Simulation summary

compound	space group	system	functional	remark	result
m-zirconium oxide	-	substitutional iron on the zirconium site, μ_tot(q = -1) = 5 μB, μ_tot(q = -2) = 4 μB	HISS + one-dimensional multiphonon theory with HSE06 coupling	the carrier changes its orbital on the way; from an extrapolated curve; such values missed their lab check badly, and real capture can be far faster	direct nonradiative multiphonon electron capture cross section at T = 300 K, initial charge state -1 3e-22 cm²
corundum (aluminium oxide)	-	interstitial tungsten, μ_tot(q = +1) = 1 μB, μ_tot(q = 0) = 0 μB	HISS + one-dimensional multiphonon theory with HSE06 coupling	other routes probably dominate; depends on where the coupling is taken; such values missed their lab check badly, and real capture can be far faster	direct nonradiative multiphonon electron capture cross section at T = 300 K, initial charge state +1 5.1e-18 cm²
diamond cubic Si	Fd-3m	S on Si's site next to Te on Si's site, net spin 1 μB at charge +1 and 0 μB at charge 0	HISS + one-dimensional multiphonon theory with HSE06 coupling	depends on the cell's size; from an extrapolated curve; other routes probably dominate; such values missed their lab check badly, and real capture can be far faster	direct nonradiative multiphonon electron capture cross section at T = 300 K, initial charge state +1 8.7e-15 cm²
4H-SiC	P63mc	S on C's site next to interstitial C, on the hexagonal site of C, net spin 0 μB at charge 0 and 1 μB at charge -1	HSE06 + one-dimensional multiphonon theory	it has rearranged away from the named sites; such values missed their lab check badly, and real capture can be far faster	direct nonradiative multiphonon electron capture cross section at T = 300 K, initial charge state 0 3.4e-15 cm²; direct nonradiative multiphonon electron capture cross section at T = 150 K, initial charge state 0 3.6e-15 cm²; direct nonradiative multiphonon electron capture cross section at T = 450 K, initial charge state 0 3.6e-15 cm²; C_n (300 K, direct multiphonon capture, defect charge q = 0 before capture) 6.7e-08 cm³/s; E_a of the electron capture cross section around 300 K, defect initially in charge state 0 0.00 eV
anatase (titanium(IV) oxide)	-	substitutional copper on the titanium site, μ_tot(q = +1) = 4 μB, μ_tot(q = 0) = 3 μB	HSE06 + one-dimensional multiphonon theory	the same atoms are lower as another defect; from an extrapolated curve; other routes probably dominate; such values missed their lab check badly, and real capture can be far faster	direct nonradiative multiphonon electron capture cross section at T = 300 K, initial charge state +1 4.2e-24 cm²; direct nonradiative multiphonon electron capture cross section at T = 150 K, initial charge state +1 1e-24 cm²; direct nonradiative multiphonon electron capture cross section at T = 450 K, initial charge state +1 2.8e-23 cm²; C_n (300 K, direct multiphonon capture, defect charge q = +1 before capture) 5.3e-17 cm³/s; E_a of the electron capture cross section around 300 K, defect initially in charge state +1 0.10 eV
ordered Hf0.5Zr0.5O2	Pc, No. 7	vacancy–magnesium defect pair (V_O–Mg_Hf), O site, CN = 2 Hf + 1 Zr, ⟨d⟩ = 2.11 Å, M = 0 μB (q = 0) and 1 μB (q = -1)	HISS + one-dimensional multiphonon theory with HSE06 coupling	from an extrapolated curve; near or past the s-wave limit, so it only shows fast capture; such values missed their lab check badly, and real capture can be far faster	direct nonradiative multiphonon electron capture cross section at T = 300 K, initial charge state 0 2.4e-14 cm²
monoclinic gallia	-	vacancy–zirconium defect pair (V_Ga–Zr_Ga), 4-fold O-coordinated Ga site (mean distance 1.84 Å) and 4-fold O-coordinated Ga site (mean distance 1.84 Å), total magnetic moment 1 μB for q = -1 and 0 μB for q = -2, metastable configuration for q = -1	r2SCAN + one-dimensional multiphonon theory with HSE06 coupling	it has rearranged away from the named sites; one charge is never the lowest (negative U); the host also self-traps holes; from an extrapolated curve; near or past the s-wave limit, so it only shows fast capture; such values missed their lab check badly, and real capture can be far faster	hole-capture cross section of the -2 charge state at 300 K, direct multiphonon process 1.2e-13 cm²
C	Fd-3m	Be on C's site next to a vacancy of C, net spin 1 μB at charge +1 and 0 μB at charge 0	r2SCAN + one-dimensional multiphonon theory with HSE06 coupling	one charge would lose its carrier to a band; such values missed their lab check badly, and real capture can be far faster	hole-capture cross section of the 0 charge state at 300 K, direct multiphonon process 2.5e-22 cm²
zinc monoxide	-	substitutional carbon on the oxygen site, net magnetization 1 μB (q = +3), 0 μB (q = +2), metastable geometry for q = +3	DD-r2SCAN + one-dimensional multiphonon theory with HSE06 coupling	one charge is never the lowest (negative U); from an extrapolated curve; such values missed their lab check badly, and real capture can be far faster	direct nonradiative multiphonon electron capture cross section at T = 300 K, initial charge state +3 2.3e-14 cm²
quartz (silicon(IV) oxide)	P3_221, No. 154	sulfur–fluorine defect pair (S_O–F_O), net magnetization 1 μB (q = 0), 0 μB (q = -1), metastable geometry for q = 0	DD-r2SCAN + one-dimensional multiphonon theory with HSE06 coupling	it has rearranged away from the named sites; one charge is never the lowest (negative U); one vibration describes it poorly; such values missed their lab check badly, and real capture can be far faster	direct nonradiative multiphonon electron capture cross section at T = 300 K, initial charge state 0 7.1e-16 cm²
indium gallium zinc oxide	P2/m, No. 10	vacancy–hafnium defect pair (V_Ga–Hf_In), cation-ordered structure, In site coordinated by 6 O, average distance 2.19 Å, total magnetic moment 3 μB for q = +3 and 2 μB for q = +2	HISS + one-dimensional multiphonon theory with HSE06 coupling	the same atoms are lower as another defect; the spin is unsure; an unsure charge correction; from an extrapolated curve; other routes probably dominate; such values missed their lab check badly, and real capture can be far faster	direct nonradiative multiphonon electron capture cross section at T = 300 K, initial charge state +3 1.5e-19 cm²
rutile SnO2	P42/mnm	N on O's site, net spin 2 μB at charge +3 and 1 μB at charge +2	HISS + one-dimensional multiphonon theory with HSE06 coupling	it has rearranged away from the named sites; one charge is never the lowest (negative U); the repulsion is overstated; such values missed their lab check badly, and real capture can be far faster	hole-capture cross section of the +2 charge state at 300 K, direct multiphonon process 4.8e-21 cm²